compound; symmetry; system; theory; product of bulk resistivity and electron mean free path for current along a, with constant mean free path [×10⁻¹⁶ Ω m²]; ρ₀λ product along c (constant mean free path approximation) [×10⁻¹⁶ Ω m²]; constant-mean-free-path ρλ (harmonic mean over the three principal axes) [×10⁻¹⁶ Ω m²]
YMg2Cu9; #194; cell and coordinates from the r²SCAN meta-GGA; LAK; 19.8; 7.79; 13.1